First-principles data

PBE+D3(BJ) run on Li₃As in #194, in the unit cell of Li₃P finished: hole effective mass mh* harmonically averaged over directions = 0.553 mₑ